First-principles data

We ran TASK on an O vacancy in the interfacial region of orthorhombic Hf0.5Zr0.5O2(100) on amorphous SiO2 (1.8 Å into the orthorhombic Hf0.5Zr0.5O2 from interface 1) (remark: one site in one model; shallow levels aren't counted; the defect moves or rebonds away from this site) and found that its lowest-energy charge state with the Fermi level at the valence-band maximum of orthorhombic Hf0.5Zr0.5O2 is 2 e and its preferred charge state with E_F at the bottom of the conduction band of orthorhombic Hf0.5Zr0.5O2 is -2 e.